DFT results

B2Ga2Mo2Ni3 in Cmmm, #65
functional: PBE
bulk modulus B_0: 200 GPa

Co2NbSn in Fm-3m
functional: r2SCAN
bulk modulus B_0: 188 GPa